GGA-PBEsol run on Si(100)-(2×1), with one OH and one H on each dimer, and every OH on the same side of the row, band of the Si-O stretch of OH bonded to Si (one mode per cell) at the reacting site before the step O-H* + SiMe3(NMe2) → O-SiMe3* + HNMe2, 1.2 nm² cell (remark: not checked against measurements) finished: IR intensity per cell with the field normal to the surface = 65 km/mol